La on Hf's site next to W on Hf's site in monoclinic HfO2 (space group P21/c) (charge -2, spin 3/2, about C1 symmetry, nucleus: O with 3 Hf at 2.03 to 2.13 Å, 2.86 Å from the atom with the most spin) was studied in HSE06, where its ¹⁷O A_iso equals -7.46 MHz, its axial component of the ¹⁷O hyperfine tensor, (A∥ − A_iso)/2 equals -1.34 MHz, its e²qQ/h for ¹⁷O equals 2.43 MHz, its EFG asymmetry (V_xx − V_yy)/V_zz equals 0.28, its net spin within the atom's Voronoi cell equals 0.039 electrons and its s contribution to the site's PAW-sphere spin magnetisation equals 0.002 electrons.